DFT results

crystal	space group	case	theory	remark	E_f [eV]
Sc4ZrCu	P4/mmm	neutral Sc-on-Zr antisite defect (ScZr), 24-atom simulation cell, with respect to the elemental phases	LDA	doubtful: it includes the strain energy of another functional's geometry	0.1
Ba2Au3Si	Pmm2	neutral Ba monovacancy (VBa) (next to 8 Au and 4 Si), 24-atom simulation cell, with respect to the elemental phases	r2SCAN+SOC	doubtful: it includes the strain energy of another functional's geometry	3.5
VNi2Te3	P21/m	neutral Ni monovacancy (v_Ni) (8-fold site), 24-atom simulation cell, with respect to the elemental phases	BEEF-vdW	doubtful: it includes the strain energy of another functional's geometry	0.8
Sr4SnO6	R-3c	neutral Sr vacancy (6-fold site), 44-atom cell, from the pure elements	PBEsol	-	7.2
YCo3	C2/m	neutral N in an interstitial position (N_i), supercell size: 36 atoms, chemical potential limit: Y-rich	PBEsol	-	-0.3
Nb3Mo5CN7	Pm	neutral Nb-on-Mo antisite (site 2 of 5), 32-atom cell, from the pure elements	rev-vdW-DF2	doubtful: it includes the strain energy of another functional's geometry	-1.3
Y10In3Sn3	P-62m	neutral In vacancy, 32-atom cell, from the pure elements	PBEsol	-	2.4
Y2Ni4ZnAs3	P-4m2	neutral As monovacancy (VAs) (4-fold site), 30-atom simulation cell, with respect to the elemental phases	PBEsol	-	3.3
Pt3Ni5	Cmmm	neutral O interstitial, 32-atom cell, Pt-rich	r2SCAN+rVV10	doubtful: it includes the strain energy of another functional's geometry	-0.1
Ca2IrSn8	P4/mmm	neutral Ca-on-Sn antisite defect (CaSn) (site 3 of 3), 33-atom simulation cell, with respect to the elemental phases	LDA	doubtful: it includes the strain energy of another functional's geometry	-1.0
K2PbHfSe4	P2/m	neutral K-on-Pb antisite defect (KPb), 32-atom simulation cell, with respect to the elemental phases	LDA	doubtful: it includes the strain energy of another functional's geometry	-0.5
pseudobrookite-type FeTi2O5	-	neutral native O interstitial (O_i), 48-atom simulation cell, with respect to the elemental phases	PBEsol	-	-0.6
La2ZnO2	I4/mmm	neutral Zn monovacancy (VZn), 25-atom simulation cell, with respect to the elemental phases	r2SCAN	-	0.2
Ba2NiGe	R3m	neutral Ni monovacancy (VNi), 28-atom simulation cell, with respect to the elemental phases	PET-OMat-S (machine-learned potential)	-	0.5
FePdNi6	P-6m2	neutral Fe-on-Ni antisite (site 1 of 2), 24-atom cell, from the pure elements	PET-OMat-S (machine-learned potential)	-	-0.2
YAu5	F-43m	neutral Y vacancy, 24-atom cell, Y-rich	PBEsol	-	3.9